DFT results

compound, symmetry, case, method, remark, result
Ga3Al3As5Sb, Pm, "neutral As vacancy (site 5 of 5), 24-atom cell, from the pure elements", DFT-HSE06, doubtful: it includes the strain energy of another functional's geometry, energy of formation 4.12 eV
SnHf₂Se₆, C2/m, "2D sheet, 1-layer-thick film", SevenNet-0 (machine-learned potential), doubtful: it includes the strain energy of another functional's geometry, heat of formation -1.03 eV per atom
Ga₂In₂N₃As, Cm, "neutral F in an interstitial position (Fᵢ), supercell of 32 atoms", HSE12s, -, density of states within about 0.4 eV of the Fermi energy 0.057 states/eV per atom
LaAg5, F-43m, "neutral La-on-Ag antisite (16-fold site), 24-atom cell", HISS, -, density of states within about 0.4 eV of the Fermi energy 0.457 states/eV per atom
BiSbSSeTe, Pm, -, r2SCAN+D3(BJ), -, electron effective mass m* 0.15 m_0
PtTa₂(101), I4/mcm, 12.0 Å slab, DFT-HSE06, -, density of states within about 0.2 eV of the Fermi energy 0.574 states/eV per atom
Ta4Mo, -, "(100) film, about 11 Å thick ({210} on the underlying cubic axes), with Nb for the outermost Ta", DFT-HSE06, -, work function Φ 3.91 eV
Al₂IrRu₃Ti₂, P4/mmm, "Co incorporated on the Ru sublattice (Co_Ru) (next to 4 Al and 4 Ti), 1/12 substitution", PET-OMat-S (machine-learned potential), -, substitution energy 0.43 eV
In₂Pt, I4/mcm, -, HSEsol+SOC, -, density of states within about 0.2 eV of the Fermi energy 0.337 states/eV per atom
Ga₂WHf₂, P4/mbm, "neutral Hf on the Ga site (Hf_Ga), 30-site supercell, all Δμ = 0 relative to the elemental phases", DFT-r2SCAN, -, energy of formation 3.63 eV
Al₂Cu₃Ag₂(001), C2/m, 6.9 Å slab, DFT-r2SCAN, -, density of states within about 0.2 eV of the Fermi energy 0.243 states/eV per atom
TaCo4Al3, I4/mmm, "(100) surface, 4.1 Å film", HSE12, doubtful, work function Φ 4.73 eV
ordered Sr₀.₂Ca₀.₈O(010), C2/m, 5.1 Å slab, HLE16, -, CBM depth below vacuum 1.58 eV
Al₂GaPdRh₂Hf₃, Cm, "Co incorporated on the Rh sublattice (Co_Rh), 1/6 substitution", optB88-vdW, -, density of states within about 0.4 eV of the Fermi energy 0.480 states/eV per atom
Al₂NiPt, I4̄m2, "neutral Al on the Pt site (Al_Pt), 36-site supercell, all Δμ = 0 relative to the elemental phases", PET-OMat-S (machine-learned potential), -, energy of formation 1.62 eV
IrLiNa₂Cl₆, R3, "neutral Cu in an interstitial position (Cuᵢ), 40-site supercell, all Δμ = 0 relative to the elemental phases", DFT-PBEsol, -, energy of formation 2.03 eV